Calculated properties

formula  system  theory  remark  ΔE_VBM with respect to the wurtzite phase (aligned at anion sites) [eV]  ΔCBM vs. wurtzite, anion alignment [eV]
zinc blende GaN with Sr on 16.7% of the cation sites and Sn on 16.7% of the cation sites  stress-free, one quasi-random Ga32Sr8Sn8N48 cell  HSE06 on r2SCAN+rVV10 geometries  not checked against measurements  -0.13  -0.02
zinc blende GaN with Mg on 8.33% of the cation sites and Ge on 8.33% of the cation sites  stress-free, one quasi-random Ga40Mg4Ge4N48 cell  HSE06 on r2SCAN+rVV10 geometries  not checked against measurements  0.02  -0.09
Mg+Hf co-substituted rocksalt AlN (cation-site fractions: 25% Mg, 25% Hf)  stress-free, one quasi-random Al24Mg12Hf12N48 cell  HSE06 on r2SCAN+rVV10 geometries  not checked against measurements  -0.40  -0.16
ZnO with 2.08% of anion sites occupied by S, in the layered hexagonal form held flat  stress-free, Zn48O47S cell  HSE06 on r2SCAN+rVV10 geometries  not checked against measurements  0.08  0.04
layered hexagonal Al0.75Sc0.25N co-doped with 4.17 cat% Mg and 4.17 cat% Zr, held flat  stress-free, one quasi-random Al32Sc12Zr2Mg2N48 cell  HSE06 on r2SCAN+rVV10 geometries  not checked against measurements  1.11  -0.19
rock salt Al0.67Sc0.33N with As on 8.33% of the anion sites  stress-free, one quasi-random Al32Sc16N44As4 cell  HSE06 on r2SCAN+rVV10 geometries  not checked against measurements  1.23  -0.36
zinc-blende-type Al0.75Sc0.25N alloyed with Mg and Si at cation fractions of 4.17% and 4.17%, respectively  stress-free, one quasi-random Al32Sc12Si2Mg2N48 cell  HSE06 on r2SCAN+rVV10 geometries  not checked against measurements  0.13  -0.59
Li+Al co-substituted rocksalt ZnO (cation-site fractions: 16.7% Li, 16.7% Al)  stress-free, one quasi-random Zn32Li8Al8O48 cell  HSE06 on r2SCAN+rVV10 geometries  not checked against measurements  -0.30  0.56
rock salt AlN with Mg on 12.5% of the cation sites and Hf on 12.5% of the cation sites  stress-free, one quasi-random Al36Mg6Hf6N48 cell  HSE06 on r2SCAN+rVV10 geometries  not checked against measurements  0.08  -0.49
ZnO in the NaCl (B1) structure with 4.17% silicon on the metal sites and compensating metal vacancies on 4.17% of them  stress-free, one quasi-random Zn44Si2O48 cell  HSE06 on r2SCAN+rVV10 geometries  not checked against measurements  -0.25  0.28
Cd-doped layered hexagonal ZnS (25% of cation sites, layers held flat)  stress-free, one quasi-random Zn36Cd12S48 cell  HSE06 on r2SCAN+rVV10 geometries  not checked against measurements  0.01  -0.54
Li+Y co-substituted rocksalt ZnO (cation-site fractions: 4.17% Li, 4.17% Y)  stress-free, one quasi-random Zn44Li2Y2O48 cell  HSE06 on r2SCAN+rVV10 geometries  not checked against measurements  -0.01  0.28
ZB ZnS containing 16.7% calcium (cation basis)  stress-free, one quasi-random Zn40Ca8S48 cell  HSE06 on r2SCAN+rVV10 geometries  not checked against measurements  -0.02  -0.04
zb-ZnO:Ga with Ga on 8.33% of cation sites and compensating cation vacancies on 4.17%  stress-free, one quasi-random Zn42Ga4O48 cell  HSE06 on r2SCAN+rVV10 geometries  not checked against measurements  0.02  -0.11